Formula; Symmetry; System; experiment; Method; Result
CdZnSSe; P3m1, No. 156; Cl_Se defect, substituted fraction x = 1/9; -; DFT-r2SCAN; "a-axis lattice constant 4.045 angstrom; c-axis lattice parameter 6.819 angstrom; doped-site bond distance d_avg, averaged over the 4 nearest neighbours 2.686 angstrom; change in average atomic volume 0.714 %"
ordered WSe1.25Te0.75; Cm, No. 8; vanadium-on-W substitution (site 1 of 4), substituted fraction x = 1/8; -; rVV10; "a-axis lattice constant 27.63 angstrom; b-axis lattice constant 3.451 angstrom; c-axis lattice parameter 5.973 angstrom; doped-site bond distance d_avg, averaged over the 6 nearest neighbours 2.547 angstrom; change in average atomic volume -0.536 %"
ordered Sn0.25Si0.75O2; C2, No. 5; Ga_Si defect (site 2 of 2), substituted fraction x = 1/6; -; DFT-PBEsol; "a-axis lattice constant 7.324 angstrom; b-axis lattice constant 7.272 angstrom; c-axis lattice parameter 7.209 angstrom; doped-site bond distance d_avg, averaged over the 4 nearest neighbours 1.815 angstrom; change in average atomic volume 2.411 %"
Nb4VSe8; P63/mmc, No. 194; -; c = 12.66 Å (Co1/4NbSe2 type, powder); DFT-r2SCAN; "a-axis lattice constant 6.974 angstrom; c-axis lattice parameter 12.82 angstrom"